Computed values

At the DFT (r2SCAN) level, Bi2S2Te in No. 139 shows a density of states within about 0.2 eV of the Fermi level of 0.363 states/eV per atom.
At the DFT (r2SCAN) level, La4Ag2PbGa in No. 166 (uniaxially strained by +3.6% along [11-20]) shows a density of states within about 0.2 eV of the Fermi level of 0.936 states/eV per atom, an energy relative to the unstrained cell of 4.053 meV/atom and a uniaxial stress, positive in tension of 1.350 GPa.
At the DFT (LDA) level, Mn6BGe2 in No. 189 shows a density of states within about 0.2 eV of the Fermi level of 1.319 states/eV per atom, a spin polarisation near the Fermi level of -6.35 % and a largest spin moment on one atom of 2.572 μB.
At the DFT (r2SCAN) level, MgCoGa in No. 129 shows a density of states within about 0.2 eV of the Fermi level of 0.309 states/eV per atom, a shear modulus (Hill average) of 39.04 GPa, a Young's modulus (Hill average) of 101.1 GPa, an elastic constant C11 of 155.2 GPa, an elastic constant C12 of 41.38 GPa and an elastic constant C13 of 51.67 GPa.